DFT results

Sn5SiC2 (Pm)
functional: DFT (r2SCAN)
theoretical density: 5.569 g/cc
mean nearest-neighbour (NN) spacing: 2.166 Å
unit cell dimension a: 6.641 Å
length of lattice vector b: 3.969 Å
c-axis lattice parameter: 7.305 Å
angle β between the conventional lattice vectors a and c: 90.45 deg

monoclinic Zr5Se5O3 (Cm, no. 8)
functional: DFT (r2SCAN)
theoretical density: 5.563 g/cc
mean nearest-neighbour (NN) spacing: 2.342 Å
unit cell dimension a: 12.03 Å
length of lattice vector b: 7.074 Å
c-axis lattice parameter: 7.918 Å
angle β between the conventional lattice vectors a and c: 127.2 deg

In2Se3S2 (Cm)
functional: r2SCAN+D3(BJ)
theoretical density: 4.870 g/cc
mean nearest-neighbour (NN) spacing: 2.542 Å
unit cell dimension a: 12.53 Å
length of lattice vector b: 3.826 Å
c-axis lattice parameter: 9.081 Å
angle β between the conventional lattice vectors a and c: 123.8 deg

Zr4Zn6Al3Sn3 (Fmmm)
functional: DFT (r2SCAN)
theoretical density: 6.940 g/cc
mean nearest-neighbour (NN) spacing: 2.884 Å
unit cell dimension a: 8.297 Å
length of lattice vector b: 8.320 Å
c-axis lattice parameter: 16.56 Å
mean separation ⟨d⟩ between aluminum and its 12 closest neighbors: 2.903 Å

tetragonal TiMnTe8 (P422, no. 89)
functional: DFT-PBEsol
theoretical density: 6.748 g/cc
unit cell dimension a: 6.353 Å
mean separation ⟨d⟩ between titanium and its 8 closest neighbors: 2.838 Å

EuCuGa2 (Cmcm)
functional: DFT-PBEsol
theoretical density: 7.860 g/cc
mean nearest-neighbour (NN) spacing: 2.615 Å
unit cell dimension a: 4.057 Å
length of lattice vector b: 10.90 Å
c-axis lattice parameter: 6.783 Å
mean separation ⟨d⟩ between europium and its 19 closest neighbors: 3.418 Å

hexagonal Hf6PdRhCo2Cu2Al6 (P-6, no. 174)
functional: DFT (r2SCAN)
theoretical density: 9.714 g/cc
mean nearest-neighbour (NN) spacing: 2.556 Å
unit cell dimension a: 7.058 Å
c-axis lattice parameter: 6.685 Å
mean separation ⟨d⟩ between rhodium and its 9 closest neighbors: 2.741 Å
mean separation ⟨d⟩ between palladium and its 9 closest neighbors: 2.765 Å

ScAgO2 (P63/mmc)
functional: DFT (r2SCAN)
theoretical density: 5.532 g/cc
mean nearest-neighbour (NN) spacing: 2.086 Å
mean separation ⟨d⟩ between silver and its 2 closest neighbors: 2.074 Å

orthorhombic ThTlAuS3 (Cmcm, no. 63)
functional: DFT-PBEsol
theoretical density: 8.221 g/cc
mean nearest-neighbour (NN) spacing: 2.647 Å
unit cell dimension a: 4.114 Å
length of lattice vector b: 13.64 Å
c-axis lattice parameter: 10.50 Å
mean separation ⟨d⟩ between sulfur and its 3 closest neighbors: 2.672 Å

orthorhombic Y2GaAu (Amm2, no. 38)
functional: DFT-PBEsol
theoretical density: 8.008 g/cc
mean nearest-neighbour (NN) spacing: 2.908 Å
mean separation ⟨d⟩ between gallium and its 2 closest neighbors: 2.817 Å
mean separation ⟨d⟩ between gold and its 2 closest neighbors: 2.817 Å

triclinic GaAlSTeSe (P1, no. 1)
functional: DFT (r2SCAN)
theoretical density: 4.161 g/cc
mean nearest-neighbour (NN) spacing: 2.339 Å
unit cell dimension a: 6.800 Å
length of lattice vector b: 6.833 Å
c-axis lattice parameter: 6.916 Å
mean separation ⟨d⟩ between selenium and its 3 closest neighbors: 2.462 Å

Cs2KRbHg2Te2 (P4222)
functional: hybrid DFT (HSE06)
theoretical density: 5.040 g/cc
mean nearest-neighbour (NN) spacing: 3.772 Å
unit cell dimension a: 8.823 Å
c-axis lattice parameter: 8.860 Å
mean separation ⟨d⟩ between rubidium and its 8 closest neighbors: 3.722 Å
mean separation ⟨d⟩ between potassium and its 8 closest neighbors: 3.828 Å

NiSe6F2 (C2/m)
functional: rev-vdW-DF2
theoretical density: 4.905 g/cc
mean nearest-neighbour (NN) spacing: 2.151 Å
unit cell dimension a: 8.333 Å
length of lattice vector b: 11.60 Å
angle β between the conventional lattice vectors a and c: 106.2 deg
mean separation ⟨d⟩ between selenium and its 2 closest neighbors: 2.391 Å

orthorhombic CsRbIrClBr5 (Imm2, no. 44)
functional: DFT (r2SCAN)
theoretical density: 4.807 g/cc
mean nearest-neighbour (NN) spacing: 2.727 Å
mean separation ⟨d⟩ between cesium and its 12 closest neighbors: 3.728 Å
mean separation ⟨d⟩ between rubidium and its 12 closest neighbors: 3.728 Å

monoclinic ordered BaGaAlSe3.5S0.5 (Cm, no. 8)
functional: DFT (r2SCAN)
theoretical density: 4.323 g/cc
mean nearest-neighbour (NN) spacing: 2.512 Å
unit cell dimension a: 11.44 Å
length of lattice vector b: 11.42 Å
c-axis lattice parameter: 6.193 Å
angle β between the conventional lattice vectors a and c: 90.48 deg

monoclinic Sr5N2Se2 (C2/m, no. 12)
functional: DFT (r2SCAN)
theoretical density: 4.332 g/cc
mean nearest-neighbour (NN) spacing: 2.681 Å
unit cell dimension a: 14.21 Å
length of lattice vector b: 5.057 Å
c-axis lattice parameter: 8.103 Å
angle β between the conventional lattice vectors a and c: 124.7 deg